First-principles data

Cs2Se (space group Pnma); r²SCAN+rVV10; n(Cs 5p) per atom summed over filled states: 5.9; DOS-weighted average of E − E<sub>VBM</sub> over occupied Cs 5p states: -8.55 eV; n(Se 4p) per atom summed over filled states: 5.4; DOS-weighted average of E − E<sub>VBM</sub> over occupied Se 4p states: -0.38 eV
La3MnGaSe7 (space group P63); r²SCAN+rVV10; n(La 5d) per atom summed over filled states: 1.8; n(La 4f) per atom summed over filled states: 0.2; DOS-weighted average of E − E<sub>VBM</sub> over occupied La 4f states: -1.51 eV; n(Mn 3d) per atom summed over filled states: 5.3; DOS-weighted average of E − E<sub>VBM</sub> over occupied Mn 3d states: -2.80 eV; n(Ga 4s) per atom summed over filled states: 1.0
Ag5 Ba1 Y4 (space group No. 123); r2SCAN; interband imaginary permittivity ε″ at 3 eV: 6.7; interband imaginary permittivity ε″ at 5 eV: 4.5
Eu1 F1 O4 S1 (space group No. 62); r2SCAN; zz component of the S electric-field-gradient tensor in its principal axis system: 1.69 ×10²¹ V/m²; η<sub>Q</sub>(S): 0.73; abs(C<sub>Q</sub>) for S: 2.83 MHz; maximum sulfur nuclear quadrupole resonance (NQR) frequency: 1.54 MHz; zz component of the F electric-field-gradient tensor in its principal axis system: 5.38 ×10²¹ V/m²; η<sub>Q</sub>(F): 0.56
Cd3(BO3)2 (space group Pnnm); r2SCAN; average Bader charge of Cd: 1.37 e; average Bader charge of B: 2.40 e; average Bader charge of O: -1.49 e
C<sub>6</sub>H<sub>5</sub>Br<sub>3</sub>Se (space group No. 15); HSE06; calculated smallest direct band-gap energy E<sub>g</sub>,dir: 2.45 eV; calculated SOC-corrected band gap: 2.31 eV
As3 Ge2 Si1 (space group No. 12); r²SCAN+rVV10; zz component of the Si electric-field-gradient tensor in its principal axis system: -0.82 ×10²¹ V/m²; η<sub>Q</sub>(Si): 0.52
Mn2 Pd1 S4 (space group No. 227); r2SCAN; second-order elastic constant C<sub>11</sub>: 109 GPa; second-order elastic constant C<sub>12</sub>: 67.1 GPa; second-order elastic constant C<sub>44</sub>: 31.4 GPa